Calculated properties

Q: What does r2SCAN, with independent particles give for half-Heusler MgPdSb (F-43m, no. 216)?
A: The extinction coefficient κ of the film at a wavelength of 365 nm is 2.09 and the film n at 365 nm is 3.52.

Task: estimate the r2SCAN, with independent particles result for FeCo5Ga2 (P4/mmm, no. 123).
Answer: extinction coefficient κ of the film at a wavelength of 365 nm 2.41 and film n at 365 nm 1.89